DFT results

Q: What does HSE06 hybrid DFT give for the P_In defect in ordered In₀.₂₅Al₀.₇₅As (space group No. 215) (ordered phase of the alloy)?
A: The nearest-neighbour distance d_NN of P (neighbour: As), charge +2 is 2.38 Å, the distance of the P atom from the lattice site, charge +2 is 0.03 Å, the nearest-neighbour distance d_NN of P (neighbour: As), charge +1 is 2.45 Å, the distance of the P atom from the lattice site, charge +1 is 0.01 Å, the nearest-neighbour distance d_NN of P (neighbour: As), charge 0 is 2.52 Å and the distance of the P atom from the lattice site, charge 0 is 0.01 Å.